ZnCd3Te3S [Cm] by r2SCAN (remark: without LO-TO splitting) => highest optical phonon frequency at Γ 273 1/cm
C16 Zr₂Ni [I4/mcm], under uniaxial strain of +2.25% in the [110] direction by PET-OMat-S (machine-learned potential) (remark: without LO-TO splitting) => highest optical phonon frequency at Γ 206 1/cm